Calculated properties

According to r2SCAN+rVV10, the band of the Si-O stretch of OH bonded to Si (mixed with the bend of OH bonded to Si; motion of the slab's own bonds; 8 modes per cell) at the reacting site after the step O-MoOCl3* + H2O → O-MoOCl2(OH)* + HCl (earlier: MoOCl4 binds at O-H and loses Cl as HCl) on α-cristobalite SiO2(101) surface with 4.9 single silanol groups per nm² (1.6 nm² cell) (remark: not checked against measurements; the product may have lower forms) has an integrated IR absorption intensity per cell, polarised along the surface normal of 290 km/mol.